Simulation summary

- WIrO₆ in No. 225, Nb replacing W, 1 of 4 replaced: r2SCAN+rVV10 substitution energy -0.7 eV
- Ti₃AlC in No. 166, Ni replacing Al, 1 of 7 replaced: PET-OMat-S (machine-learned potential) substitution energy 1.0 eV
- Pd₂Ge in No. 157, Bi replacing Pd (11-fold site), 1 of 18 replaced: DFT-HSE06 substitution energy 2.3 eV
- TiIrRhIn in No. 119, Mo replacing Ti, 1 of 8 replaced: DFT-r2SCAN substitution energy 2.6 eV
- TaMo₃Se₇Te in No. 156, Br replacing Te, 1 of 4 replaced: DFT-r2SCAN (remark: doubtful: it includes the strain energy of another functional's geometry) substitution energy 0.1 eV
- PdNi₄In in No. 216, Pb replacing In, 1 of 4 replaced: DFT-HSE06 (remark: doubtful: it includes the strain energy of another functional's geometry) substitution energy 1.0 eV
- Y₂TeSe in No. 99, Br replacing Te, 1 of 8 replaced: DFT-PBEsol substitution energy 0.3 eV
- tantalum disilicide in No. 153, Ru replacing Si, 1 of 18 replaced: r2SCAN+SOC (remark: doubtful: it includes the strain energy of another functional's geometry) substitution energy 1.6 eV
- Ta₄Pt₅Ge₅ in No. 1, Bi replacing Ge (9-fold site), 1 of 10 replaced: optB86b-vdW (remark: doubtful: it includes the strain energy of another functional's geometry) substitution energy 1.9 eV
- Cd₃Zn₅Te₈ in No. 1, As replacing Te (site 7 of 8), 1 of 16 replaced: DFT (LDA) (remark: doubtful: it includes the strain energy of another functional's geometry) substitution energy 1.1 eV
- Zr₂Ti₃Ir in No. 166, Ta replacing Zr, 1 of 8 replaced: SG4 substitution energy 0.4 eV
- CuCo2Te4 in I41/amd, Br substituting for Te, 1 in 16: DFT-r2SCAN substitution energy 0.0 eV
- Na₂In₂SiS₆ in No. 9, I replacing S (site 1 of 6), 1 of 24 replaced: DFT-PBEsol substitution energy 1.3 eV
- Ba₄GeTeI₂ in No. 10, Sb replacing Ge, 1 of 4 replaced: MACE-MPA-0 (machine-learned potential) substitution energy -1.4 eV
- RbTlBr3 in R-3, Hg substituting for Tl (site 1 of 2), 1 in 6: DFT-r2SCAN (remark: doubtful) substitution energy 1.1 eV
- Au₂AgSn in No. 123, Pd replacing Ag, 1 of 8 replaced: DFT-PBEsol substitution energy -0.5 eV
- delafossite cuprous aluminate in No. 166, Rh replacing Al, 1 of 7 replaced: DFT (LDA) (remark: doubtful: it includes the strain energy of another functional's geometry) substitution energy 6.0 eV
- iron trigallide in No. 136, In replacing Ga (3-fold site), 1 of 24 replaced: PET-OMat-S (machine-learned potential) substitution energy 0.5 eV
- β-CoGa, Sn replacing Ga, 1 of 16 replaced: PET-OMat-S (machine-learned potential) substitution energy 1.2 eV
- KGeH3 in P21/m, Sb substituting for Ge, 1 in 6: DFT-r2SCAN substitution energy 1.7 eV
- Hf₄ZrS₈Te₂ in No. 156, As replacing S (site 2 of 8), 1 of 24 replaced: r2SCAN+SOC (remark: doubtful: it includes the strain energy of another functional's geometry) substitution energy 2.9 eV
- Pd₅AgP in No. 123, Cd replacing Ag, 1 of 4 replaced: r2SCAN+SOC (remark: doubtful: it includes the strain energy of another functional's geometry) substitution energy -1.1 eV
- CsMg₄As₃ in No. 123, Ge replacing As (8-fold site), 1 of 12 replaced: DFT (LDA) (remark: doubtful: it includes the strain energy of another functional's geometry) substitution energy 1.7 eV
- Zr₄CN₃ in No. 123, Ge replacing C, 1 of 4 replaced: DFT-PBEsol substitution energy 3.8 eV
- Th₂S₂SeH₂, As replacing Se in a sheet, 1 of 4 replaced: rMS-RPBEl (remark: doubtful: it includes the strain energy of another functional's geometry) substitution energy 2.4 eV
- Y₅TiN₆ in No. 12, P replacing N (site 1 of 2), 1 of 18 replaced: DFT-r2SCAN substitution energy 2.2 eV
- Ru₂Al₃ in No. 139, Ni replacing Al (next to 9 Al and 5 Ru), 1 of 27 replaced: r2SCAN+rVV10 substitution energy 1.8 eV
- CaY₂Se₄ in No. 74, P replacing Se (4-fold site), 1 of 32 replaced: DFT-r2SCAN substitution energy 2.8 eV
- rhombohedral lithium niobate in No. 161, Pd replacing Nb, 1 of 8 replaced: DFT-r2SCAN substitution energy 10.8 eV
- gamma2-Mn5Al8 in R3m, Mg substituting for Mn (next to 6 Al and 6 Mn), 1 in 10: SevenNet-0 (machine-learned potential) substitution energy 1.2 eV
- B2 cobalt aluminide, Ni replacing Co, 1 of 16 replaced: optB88-vdW (remark: doubtful: it includes the strain energy of another functional's geometry) substitution energy 0.1 eV
- Hf₄SbAs₂P in No. 187, Pb replacing Sb, 1 of 4 replaced: DFT-HSE06 (remark: doubtful) substitution energy 1.4 eV